- Ba2MgTeO6 [Fm-3m], W substituting for Te, 1 in 4: evGW@r2SCAN calculated widest gap near the Fermi level 5.491 eV, calculated gap between filled and empty levels 5.491 eV
- MoCuAl2 [P4/mmm], neutral Cu vacancy, 32-atom cell, from the pure elements: PET-OMat-S (machine-learned potential) formation energy 1.23 eV
- YHfN2 [R-3m], (11-20) surface, 6.5 Å film: optB88-vdW work function 3.18 eV
- tetragonal CaIr2Sn2 intermetallic [No. 129]: PET-MAD-S 1.6 (machine-learned potential) (remark: without LO-TO splitting) highest zone-center phonon 220 cm⁻¹